Computed values

the reaction Al(C2H5)3* → Al(C2H5)2* + C2H5* on Al/Ni-terminated NiAl(110) precovered with 0.6 iPr-amd per nm², 1.64 nm² cell, iPr-amd: N,N'-diisopropylacetamidinate by rev-vdW-DF2 -> length of the breaking Al-C bond in the transition state 2.74 angstrom, abs(ν$_{imag}$) at the TS, rigid slab 73 cm^-1, net QTAIM charge on the adsorbate in the transition state 0.06 e, ZPE correction to the forward barrier -0.01 eV
the reaction Al(CH3)* + H* → Al* + CH4* on Al/Ru-terminated RuAl(110) by rev-vdW-DF2 -> length of the breaking Al-C bond in the transition state 2.71 angstrom, C–H distance in the transition state, forming bond 1.50 angstrom, abs(ν$_{imag}$) at the TS, rigid slab 883 cm^-1, net QTAIM charge on the adsorbate in the transition state 0.75 e, ZPE correction to the forward barrier -0.04 eV
the reaction Al(CH3)3I* + Cu* → Al(CH3)2I* + Cu(CH3)* on Al/Cu-terminated η2-CuAl(001) (axes b < c < a) by rev-vdW-DF2 (remark: the barrier may be too low, as DFT didn't follow the whole path) -> length of the breaking Al-C bond in the transition state 3.06 angstrom, C–Cu distance in the transition state, forming bond 2.89 angstrom, abs(ν$_{imag}$) at the TS, rigid slab 75 cm^-1, net QTAIM charge on the adsorbate in the transition state -1.03 e, ZPE correction to the forward barrier -0.03 eV